Computed values

Ga6Fe6Hf (Immm, #71) | r2SCAN | E_form: -0.16 eV per atom